Compound & Symmetry & Method & Result \\
\hline
YCoC & Pmmm & r²SCAN & mean atomic volume 15.3 A^3/atom \\
Fe$_2$CoAs$_2$P$_4$ & P2$_1$/c & r²SCAN & shear modulus G 142 GPa; tensile modulus 333 GPa \\